Calculations on BiCa3Sb (space group Pmmn) with r2SCAN+rVV10 (remark: has imaginary modes; without LO-TO splitting) yield a maximum zone-center phonon frequency (no LO-TO splitting) of 240 1/cm.